{"formula": "beta-Ge3N4", "sg": "P63/m", "xc": "r²SCAN", "Fröhlich coupling constant α for electrons": 0.692, "electron polaron binding energy E_p [meV]": 57, "conduction-band polaron mass [m_0]": 0.29, "mean longitudinal optical phonon energy [meV]": 82}